RuNbO4(110) surface [I4_1md] (4.8 Å thick) was studied in HSE06, where its total magnetic moment per atom equals 0.2 μB/atom.